First-principles data

Within r2SCAN, orthorhombic Pd$_2$FeCo (Imm2) (remark: doubtful: it relaxed to a cell whose proportions differ from the given one's by over 8%) is found to have a magnetization M of 1.47 μB/atom. Fe2NiPdTe8 (C2/m) was studied in r2SCAN, where its magnetization M equals 0.19 μB/atom. cubic TiMnCoGa (F-43m) was studied in PBEsol+SOC, where its magnetization M equals 0.23 μB/atom. tetragonal CoCuO$_4$ (I4$_1$md) (at 12 GPa) was studied in HSE03, where its magnetization M equals 0.35 μB/atom. Within PBEsol, tetragonal Hf$_3$FeIr$_2$ (P4/mmm) (-1.2% biaxial strain in the (001) plane) (remark: doubtful) is found to have a magnetization M of 0.16 μB/atom. Within AM05+U+SOC, monoclinic strontium iron niobate (Sr$_2$FeNbO$_6$) (C2/m) (-1.2% uniaxial strain along [010]) (remark: not the ground state) is found to have a magnetization M of 0.50 μB/atom. rhombohedral H$_4$MnSb$_3$NS$_6$ (R3) (on the lattice of H4MnAs3NS6) was studied in r2SCAN, where its magnetization M equals 0.33 μB/atom. D03 triiron aluminide (-3.6% uniaxial strain along [111], other dimensions held) was studied in r2SCAN, where its magnetization M equals 1.80 μB/atom. Experiment gives unstrained Fe3Al (Fm-3m) a saturation moment per atom of 1.3 μB. Within r2SCAN, monoclinic Fe$_2$IrRh$_3$Pt$_3$ (Cm) (+0.5% biaxial strain in the (010) plane) (remark: not the ground state) is found to have a magnetization M of 0.93 μB/atom. monoclinic VPtS$_4$ (Cm) (spins 120° spiral) was studied in HSE06+D3(BJ), where its magnetization M equals 0.00 μB/atom. Within PBEsol, wolframite-type manganese(II) molybdate (-0.75% biaxial strain in the (001) plane) is found to have a magnetization M of 0.83 μB/atom. Within PBEsol, triclinic manganese(II) hexafluorotitanate (MnTiF$_6$) (P-1) (-1% biaxial strain in the (010) plane) is found to have a magnetization M of 0.00 μB/atom.